Calculated properties

fcc Ir Σ11 (113)[1-10] symmetric tilt GB with Ti at the boundary, replacing Ir, 2.72 solute atoms per nm²; r2SCAN + Landauer transport (remark: this method missed its lab check on pure metals' clean boundaries; the solute hardly binds there; the solute's site lies off the boundary plane; may not be converged); specific resistance added to the clean boundary's: 0.183 fΩ m²; specific resistance: 0.468 fΩ m²; mean electron reflection probability: 48.8 %; Landauer conductance per area: 1.043 ×10¹⁵ S/m²
H at the Σ5 symmetric tilt GB in bcc Mo with boundary plane (210) and tilt axis [001], interstitially segregated, 1.13 solute atoms per square nanometre; PBEsol + Landauer transport (remark: the same calculation in r2SCAN missed its lab check on pure metals' clean boundaries; may not be converged); specific resistance added to the clean boundary's: 0.008 fΩ m²; specific resistance: 0.916 fΩ m²; mean electron reflection probability: 53.4 %; Landauer conductance per area: 0.5833 ×10¹⁵ S/m²
Ni solutes at the symmetric Σ3 (111)[1-10] tilt boundary in bcc W, interstitially segregated, 5.75 solute atoms per square nanometre; PBEsol + spin-orbit coupling + Landauer transport (remark: the same calculation in r2SCAN missed its lab check on pure metals' clean boundaries; may not be converged); specific resistance added to the clean boundary's: -0.42 fΩ m²; specific resistance: 1.03 fΩ m²; mean electron reflection probability: 44.8 %; Landauer conductance per area: 0.4368 ×10¹⁵ S/m²
fcc Rh Σ5 (210)[001] symmetric tilt grain boundary with Ti segregant, replacing Rh, 3.1 solute atoms per nm²; PBEsol + Landauer transport (remark: the same calculation in r2SCAN missed its lab check on pure metals' clean boundaries; may not be converged); specific resistance added to the clean boundary's: 0.166 fΩ m²; specific resistance: 0.484 fΩ m²; mean electron reflection probability: 53.1 %; Landauer conductance per area: 1.098 ×10¹⁵ S/m²
O solute at the Σ7(0001) twist GB in hcp Ru, interstitially segregated, 2.26 solute atoms per square nanometre; LAK + Landauer transport (remark: the same calculation in r2SCAN missed its lab check on pure metals' clean boundaries; the solute changed the boundary's structure; may not be converged); specific resistance added to the clean boundary's: -0.032 fΩ m²; specific resistance: 0.601 fΩ m²; mean electron reflection probability: 50.4 %; Landauer conductance per area: 0.8395 ×10¹⁵ S/m²
interstitial O at the Σ9(221)[1-10] STGB in CsCl-type NiAl, boundary loaded with 4.06 solute atoms per nm²; r2SCAN + Landauer transport (remark: this method missed its lab check on pure metals' clean boundaries; a lower structure may exist; may not be converged); specific resistance added to the clean boundary's: 0.010 fΩ m²; specific resistance: 1.13 fΩ m²; mean electron reflection probability: 54.4 %; Landauer conductance per area: 0.4827 ×10¹⁵ S/m²
fcc Cu Σ11 (113)[1-10] symmetric tilt GB with Co at the boundary, replacing Cu, 4.72 solute atoms per nm²; PBEsol + Landauer transport (remark: the same calculation in r2SCAN missed its lab check on pure metals' clean boundaries; the solute hardly binds there; the solute's site lies off the boundary plane; the functionals differ widely on the added resistance; what a magnetic solute adds depends strongly on the functional; may not be converged); specific resistance added to the clean boundary's: 0.286 fΩ m²; specific resistance: 0.351 fΩ m²; mean electron reflection probability: 28.5 %; Landauer conductance per area: 0.8125 ×10¹⁵ S/m²
L12 Al3Sc Σ5 (310)[001] symmetric tilt boundary with P replacing Al, boundary loaded with 0.95 solute atoms per nm²; r2SCAN + Landauer transport (remark: this method missed its lab check on pure metals' clean boundaries; may not be converged); specific resistance added to the clean boundary's: 0.22 fΩ m²; specific resistance: 2.02 fΩ m²; mean electron reflection probability: 53.8 %; Landauer conductance per area: 0.2671 ×10¹⁵ S/m²
C (interstitial) at a grain boundary in RuAl (CsCl prototype, asymmetric Σ75, (3 -4 0)/(2 -11 10), 52.2°), site at rank 16 of 125 in descending stability according to a machine-learned interatomic potential, solute atoms per area 0.75 nm⁻²; PBEsol + Landauer transport (remark: the same calculation in r2SCAN missed its lab check on pure metals' clean boundaries; may not be converged); specific resistance added to the clean boundary's: 0.158 fΩ m²; specific resistance: 1.44 fΩ m²; mean electron reflection probability (incident from the (3 -4 0) grain): 66.2 %; mean electron reflection probability (incident from the (2 -11 10) grain): 66.3 %; Landauer conductance per area: 0.4607 ×10¹⁵ S/m²
substitutional Ni on Si sites at the Σ11 (113)[1-10] STGB in fluorite CoSi2, boundary loaded with 2.13 solute atoms per nm²; LAK + Landauer transport (remark: the same calculation in r2SCAN missed its lab check on pure metals' clean boundaries; may not be converged); specific resistance added to the clean boundary's: -0.57 fΩ m²; specific resistance: 1.50 fΩ m²; mean electron reflection probability: 54.3 %; Landauer conductance per area: 0.3634 ×10¹⁵ S/m²
θ-CuAl2 (101)[010] STGB containing P substituted for Cu, boundary loaded with 4.34 solute atoms per nm²; PBEsol + Landauer transport (remark: the same calculation in r2SCAN missed its lab check on pure metals' clean boundaries; a lower structure of the clean boundary exists; the solute hardly binds there; the solute's site lies off the boundary plane; the solute changed the boundary's structure; may not be converged); specific resistance added to the clean boundary's: 0.323 fΩ m²; specific resistance: 0.961 fΩ m²; mean electron reflection probability: 49.3 %; Landauer conductance per area: 0.5133 ×10¹⁵ S/m²
Mg substituting for Ti at the (011) twin boundary in C54 TiSi2, areal solute density 0.88 atoms/nm², lattice parameters ordered a < b < c; r2SCAN + Landauer transport (remark: this method missed its lab check on pure metals' clean boundaries; may not be converged); specific resistance added to the clean boundary's: 0.328 fΩ m²; specific resistance: 1.15 fΩ m²; mean electron reflection probability: 41.4 %; Landauer conductance per area: 0.3585 ×10¹⁵ S/m²